| formula | space group | case | functional | remark | result |
|---|---|---|---|---|---|
| aluminum nitride | - | C-Zr pair (C_N–Zr_Al), minimum-energy configuration at every charge state | HSE06 | not checked against measurements | Ω_rel at q = 0 11.6 Å³; rate of change of formation energy with (001) in-plane biaxial tensile strain at charge 0 -327 meV/%; strain coefficient of the formation energy for uniaxial stress along [100], tension positive, charge state q = 0 -116 meV/% |
| amorphous In-Zn oxide (In:Zn = 2:1) | - | O atom (bonded to 3 In and 1 Zn at 1.88 to 2.24 Å), defect-free, quenched sample 8 | HSE06 on r²SCAN geometries | such values missed their lab check; a learned potential made the glass | ¹⁷O quadrupolar coupling constant C_Q -2.27 MHz |
| reaction Al(CH3)3* → Al(CH3)2* + CH3* on Al-terminated γ-TiAl(110) precovered with 8.8 Cl per nm² | - | surface cell area 1.37 nm² | rev-vdW-DF2 | this method missed its lab check on clean surfaces' barriers; the layer has a lower arrangement that the search missed; the surface itself rearranges; counts from the reactant's rearranged layer; the search may have missed a lower arrangement of the layer; may include a further rebuilding of the surface; the layer is metastable; it binds differently on the clean surface | change in apparent activation energy relative to the clean surface, both measured from the gas phase 0.61 eV |
| α-cristobalite SiO2(101) with 4.9 single silanols per nm² | - | reaction O-Co(iPr-amd)* + H2 → O-CoH* + HiPr-amd (co-reactant's ligand exchange; following O-H* + Co(iPr-amd)2 → O-Co(iPr-amd)* + HiPr-amd; the grafted Co is bonded to one O and one OH of the surface; iPr-amd = N,N'-diisopropylacetamidinato), 1.63 nm² cell | transition-state theory on HSE06-D3(BJ)//r²SCAN+rVV10 | r2SCAN+rVV10 missed its lab check on barriers; the products lie above the transition state; the reference surface isn't in its lowest form; the reference surface relaxed to a lower form | log10 of the reaction rate per free site in s⁻¹ from the gas at 1 Torr and 100 °C -3.5; log10 of the reaction rate per free site in s⁻¹ from the gas at 1 Torr and 200 °C -2.0; log10 of the reaction rate per free site in s⁻¹ from the gas at 1 Torr and 300 °C -1.0; log10 of the reaction rate per free site in s⁻¹ from the gas at 1 Torr and 400 °C -0.3 |
| monoclinic IGZO | #10 | Li-N pair (Li_Zn–N_O), cation-ordered structure, O site coordinated by 2 Ga + 2 Zn (mean distance 2.03 Å), total magnetic moment 1 μB for q = +1 and 0 μB for q = 0 | HSE06 | one charge is never the lowest (negative U); from an extrapolated curve; such barriers missed their lab check, and real ones can be far lower | ΔEb for hole capture, q = 0 (classical, from potential energy curves along the configuration coordinate) 0.02 eV |
| one Hf-for-Sc substitution 2.6 Å deep in ScSi(010) with Sc termination | - | b > a > c | BEEF-vdW on rescaled rev-vdW-DF2 geometries | the same calculation in rev-vdW-DF2 missed its lab check on pure metals | substitutional formation energy E_form (Hf supplied by solid hafnium, Sc removed to solid scandium) 0.12 eV |
| decomposition of surface-bound CCNH to surface-bound CCN and hydrogen adatom on Pt(111) | - | - | harmonic transition-state theory on r²SCAN+rVV10//rev-vdW-DF2 | the same calculation in rev-vdW-DF2 missed its lab check on barriers | log10 of the forward rate coefficient in s⁻¹ at 200 °C 2.7; log10 of the forward rate coefficient in s⁻¹ at 300 °C 4.6; log10 of the forward rate coefficient in s⁻¹ at 400 °C 5.8; log10 of the backward rate constant in site⁻¹ s⁻¹ at 300 °C and unit coverages 2.6 |
| SiO2 on the polar planes of SiC (4H polytype) | - | O atom (bonded to 3 Si at 1.74 to 1.81 Å; 4.7 Å from the defect's centre; 5.6 Å into the amorphous SiO2 from the interface at the C face (000-1) of 4H-SiC) at an O vacancy (charge +2; 2.5 Å into the amorphous SiO2 from the interface at the C face (000-1) of 4H-SiC) in a stack | PBEsol ΔSCF on HSE06 geometries | atoms' shifts narrowly missed their lab check; one small model of the interface; atoms move off their sites | screening contribution to the O 1s binding-energy shift with respect to the average inside the a-SiO2 without the defect -0.38 eV |
| cubic purple plague | #225 | Si-for-Au substitution (Si_Au) | optB86b-vdW on r²SCAN geometries | not checked against measurements | heat of solution of silicon (references: bulk Si and bulk Au) 1.48 eV |
| a-In-Ga-O (cation ratio In:Ga = 3:1) | - | In atom (bonded to 5 O; 2.90 Å from the defect) at interstitial H (charge +1; as a hydroxyl; nearest metals In at 2.6 Å, Ga at 2.6 Å, Ga at 2.7 Å, In at 2.9 Å and In at 2.9 Å) | r2SCAN | not checked against measurements; a learned potential made the glass; without the cell's charged background, about 0.2 eV higher per unit of positive charge; with the core hole its sign may differ | ΔEB(In 1s, initial state) with respect to the pristine-film In average 0.11 eV; initial-state contribution to the In 1s binding energy shift, referenced to the same atom with no defect present 0.14 eV |
| second transition state in the aqueous oxidation of the Si-H bond of Si(SiH3)(OH)2-H (a cluster model of silicon) by peracetic acid | - | 3 further explicit waters, etchant at 1 mol/L, multistep oxidation; at this point: H-O forms, Si-H breaks and O-O breaks | B3LYP-D4/C-PCM | - | Si(central)–H(leaving) bond length 1.555 Å; unsigned wavenumber of the imaginary mode 530 1/cm |
| bare (111)-oriented gold surface | - | ordered monolayer of the phosphonic acid C11H23O3P (R-PO(OH)2 → RPO3H* + ½ H2, R = undec-10-enyl), 4.58 molecules/nm², 1 per cell | rev-vdW-DF2 | without the herringbone reconstruction | number of gauche defects in the tails 0 per cell; average number of bonds anchoring the adsorbate to the surface 2 per molecule; average O–Au bond length (molecule–surface) 2.27 Å |
| H interstitial in amorphous Sn-Zn-O (Sn:Zn = 1:2) | - | S3 (154-atom structural model) | r2SCAN | a learned potential made the glass; the activation energy is too high, to judge by measurements on In-Ga-Zn oxides | long-range migration enthalpy Em from the ground-state site, q = +1 1.18 eV |
| the gas-phase dissociation Cr(C2H4)(CO)4 → Cr(CO)4 + C2H4 | - | - | B2GP-PLYP-D3(BJ)//ωB97X-D3(BJ) | not checked against measurements | BDE(0 K) 1.58 eV |
| V_O–F complex near the Si(001)/HfO2 interface | - | in amorphous HfO2, 1.1 Å from interface 1, where the upper (001) face of Si meets HfO2 | HISS | one site in one model; not checked against measurements | ΔE_pass (molecular F2 reference, EF at Si midgap, negative if exothermic) -5.08 eV; E(products) − E(reactants) for passivation by HF yielding 1/2 H2, with εF at silicon midgap -2.04 eV |
| A-lanthanum oxide | - | F-Zr pair (F_O–Zr_La), q = -1, S = 1/2, 6-fold coordinated O site with a mean La–O distance of 2.73 Å, approximate C1 symmetry | DD-PBE0 on HSE06 geometries | the cell is far too small for this state | sum of F atomic spin populations 0.00 electrons; sum of La atomic spin populations 0.54 electrons; sum of O atomic spin populations 0.46 electrons; sum of Zr atomic spin populations 0.00 electrons |
| 2H-tungsten diselenide | #194 | Re-H pair (Re_W–H_i), 2H polytype, at the measured lattice, charge 0, atom: Se with 2 W at 2.52 to 2.58 Å and 1 Re at 2.58 Å, 2.5 Å from the defect | PBEsol ΔSCF on r²SCAN geometries | such values missed their lab check, which had only other elements | Se 3d core-level binding energy shift from the defect-free crystal -0.06 eV |
| bare (111)-oriented palladium surface | - | C atom (in C6H18N3Si; bonded to 3 H and N; 4.7 Å above the adsorbate-free surface's top heavy atom; one of 5 alike) of reacted SiH(NMe2)3 (split into C6H18N3Si (on Pd) and H (on Pd)), surface concentration Γ = 0.95 nm⁻² | RPBE ΔSCF on r²SCAN+rVV10 geometries | not checked against measurements; other products may be lower; the hole is probably overscreened in this small cell; a charge-transfer final state, so the main line may lie higher | EB(C 1s) + Φ(adsorbate-free surface) − EB(C 1s, C bonded to 3 H and N in gas-phase SiH(NMe2)3) 0.11 eV |
| O vacancy near the HfO2/SiO2/Si0.75Ge0.25(001) interface (Si0.75Ge0.25 strained to Si) | - | 0.3 Å into the Si0.75Ge0.25 from interface 1, the upper (001) face of Si0.75Ge0.25 against SiO2, total charge 0, reaction: Si-Si + H2S → Si-SH + H-Si | HSE06 + transition-state theory with a kT/h prefactor | one path at one site in one model; an end point may not be fully relaxed; more than one step, with one saddle converged; not checked against measurements | log₁₀ of the forward reaction rate (s⁻¹) including zero-point energy at 125 °C -10.8; log₁₀ of the forward reaction rate (s⁻¹) including zero-point energy at 400 °C -0.9 |
| reaction Rh(acac)(cod)* → Rh(acac)* + cod* on Rh(111) precovered with 5.1 H per nm² | - | 1.57 nm² cell, acac: acetylacetonate, cod: 1,5-cyclooctadiene | rev-vdW-DF2 | this method missed its lab check on clean surfaces' barriers; the clean surface's value is doubtful; only an estimate, as no saddle converged; it binds differently on the clean surface | change in apparent activation energy relative to the clean surface, both measured from the gas phase 0.48 eV |
| 3C-silicon carbide | #216 | Co-for-Si substitution (Co_Si), 3C polytype, charge -2, spin 3/2, about Td symmetry, nucleus: Si with 4 C at 1.82 to 1.90 Å, 3.07 Å from the atom with the most spin, mean of 12 alike | HSE06 | the isotropic part lacks core polarization | ²⁹Si principal hyperfine coupling constant (smallest in magnitude) -1.73 MHz; ²⁹Si hyperfine parameter A2 (principal values ordered by magnitude) -2.03 MHz; ²⁹Si A-tensor eigenvalue of greatest magnitude -2.91 MHz |
| β-silicon nitride | - | Fe-for-Si substitution (Fe_Si), minimum-energy configuration at every charge state | HSE06 | the spin is unsure; not checked against measurements | charge-state transition level (0/−1) referenced to the VBM 0.75 eV; ∂(ε(0/-1) − E_VBM)/∂P 2 meV/GPa; rate of change with pressure of EC − ET for the (0/-1) level 12 meV/GPa |
| transition structure for OsO3(BCl2O)Cl formation by gas-phase addition of BCl3 to OsO4 | - | singlet pathway, elementary step 1 of 2 | ωB97X-D3(BJ) | - | scissile B–Cl bond distance 1.83 Å; Mayer bond order of the B–Cl bond broken in the reaction 1.08; r(Os–Cl) for the bond made in the reaction 3.09 Å; Mayer bond order of the new Os–Cl bond made by the reaction 0.19; r(B–O) for the bond made in the reaction 1.71 Å; Mayer bond order of the new B–O bond made by the reaction 0.56 |
| hexagonal wurtzite CdS (P6₃mc) containing 2.8×10²⁰ Al per cm³ on Cd sites, 1.39% of them | - | neutral dopants in a periodic supercell, lattice constants fixed at the undoped r2SCAN+rVV10 values, without SOC | TASK on r²SCAN geometries | not checked against measurements | EF relative to the CB edge 0.568 eV |